DFT results

With PBE+D3(BJ)-ATM, we obtain for ScInN2 in P4/mmm a shear modulus (Hill average) of 118.9 GPa, a Young's modulus (Hill average) of 294.6 GPa, an elastic constant C11 of 372.0 GPa, an elastic constant C12 of 77.49 GPa and an elastic constant C13 of 122.3 GPa.
Calculations on rhombohedral AlGa$_{2}$ScO$_{6}$ in R3 with DFT-PBEsol yield a shear modulus (Hill average) of 93.95 GPa, a Young's modulus (Hill average) of 244.9 GPa, an elastic constant C11 of 370.2 GPa, an elastic constant C12 of 173.2 GPa and an elastic constant C13 of 121.7 GPa.
Calculations on Hf2TiNbN4 in Imma (Imma order with 62% unlike pairs) with PET-MAD-S 1.6 (machine-learned potential) yield a shear modulus (Hill average) of 113.4 GPa, a Young's modulus (Hill average) of 293.1 GPa, a highest zone-centre vibration of the computed cell of 587.4 cm⁻¹, an energy relative to the P2/m order of 10.79 meV/atom, a Poisson's ratio (Hill average) of 0.292 and a longitudinal speed of sound in a polycrystal of 6.059 km/s.
With DFT-PBEsol, we obtain for trigonal ordered Ga$_{0.5}$Al$_{0.5}$N in P3m1 a shear modulus (Hill average) of 113.3 GPa, a Young's modulus (Hill average) of 285.0 GPa, an elastic constant C11 of 363.0 GPa, an elastic constant C12 of 132.4 GPa and an elastic constant C13 of 98.46 GPa.
With DFT-PBEsol, we obtain for zinc-blende HfC a shear modulus (Hill average) of 21.52 GPa, a Young's modulus (Hill average) of 61.89 GPa and an energy relative to the rocksalt structure of 740.7 meV/atom. Experimentally, HfC (Fm-3m) has a shear modulus of 193 GPa (polycrystal, 298 K, C/Hf 0.967, adjusted to zero porosity). Experimentally, HfC (rock salt, Fm-3m) has a Young's modulus of 424 GPa.
With MACE-MPA-0 (machine-learned potential), we obtain for cubic SnBaO$_{3}$ a shear modulus (Hill average) of 83.00 GPa, a Young's modulus (Hill average) of 206.1 GPa, an elastic constant C11 of 246.7 GPa, an elastic constant C12 of 76.05 GPa and an elastic constant C44 of 81.50 GPa. Experiment gives it a shear modulus of 99.9 GPa (ceramic, 298 K, 95% dense) and a Young's modulus of 244 GPa (cubic, ceramic, 298 K, about 95% dense).
With DFT-PBEsol, we obtain for GaAlB2N4 in R3m a shear modulus (Hill average) of 136.3 GPa, a Young's modulus (Hill average) of 346.4 GPa, an elastic constant C11 of 418.8 GPa, an elastic constant C12 of 182.4 GPa and an elastic constant C13 of 102.1 GPa.
With PET-OMat-S (machine-learned potential), we obtain for monoclinic Ni$_{2}$LiNaO$_{4}$ in C2/m a shear modulus (Hill average) of 65.65 GPa and a Young's modulus (Hill average) of 163.1 GPa.
Calculations on Si4GeSn3 in P2 with PET-OMat-S (machine-learned potential) yield a shear modulus (Hill average) of 34.54 GPa, a Young's modulus (Hill average) of 86.07 GPa, a Poisson's ratio (Hill average) of 0.246, a Vickers hardness (empirical estimate) of 5.215 GPa, a longitudinal speed of sound in a polycrystal of 4.889 km/s and a transverse speed of sound in a polycrystal of 2.838 km/s.
Calculations on cubic PtSi in F$\bar{4}$3m with MACE-MPA-0 (machine-learned potential) yield a shear modulus (Hill average) of 8.20 GPa, a Young's modulus (Hill average) of 24.04 GPa and an energy relative to the Pnma structure of 259.0 meV/atom.
Calculations on trigonal Zn$_{3}$HgSe$_{2}$Te$_{2}$ in P3m1 with DFT-PBE (remark: doubtful) yield a shear modulus (Hill average) of 16.80 GPa, a Young's modulus (Hill average) of 44.79 GPa, an elastic constant C11 of 64.00 GPa, an elastic constant C12 of 37.53 GPa, an elastic constant C13 of 27.47 GPa and an elastic constant C33 of 90.15 GPa.
With SevenNet-l3i5 (machine-learned potential), we obtain for TaV2MoCN3 in P3m1 a shear modulus (Hill average) of 119.2 GPa, a Young's modulus (Hill average) of 316.6 GPa, an elastic constant C11 of 415.7 GPa, an elastic constant C12 of 203.9 GPa, an elastic constant C13 of 215.2 GPa and an elastic constant C33 of 756.8 GPa.